Formula & Symmetry & System & Method & Average volume per atom [Å³/atom] \\
\hline
GeSnC & No. 156 & - & r2SCAN meta-GGA & 21.0 \\
Co$_9$WTa$_2$ & No. 160 & uniaxial strain ∥ [11$\bar{2}$0]: +1.5% & DFT (PBEsol) & 11.5 \\
GaInSSe & No. 160 & biaxially strained by +1.6% in the (0001) plane & MACE-MPA-0+D3(BJ) (machine-learned potential) & 26.8 \\
Al$_2$GaIn$_3$Sb$_6$ & No. 115 & biaxially strained by -1% in the (001) plane & MACE-MPA-0 (machine-learned potential) & 32.6 \\